DFT results

| crystal | space group | functional | static relative permittivity |
|---|---|---|---|
| Cu₂La₂O₅ | No. 55 | r²SCAN+U, with HSE06's ε∞ | 26.0 |
| CaN₃TaZn | No. 9 | HSE06 | 11.6 |
| Ga₄SiTe₄ | No. 82 | HSEsol | 12.2 |
| O₆UW | No. 75 | r²SCAN+U | 36.9 |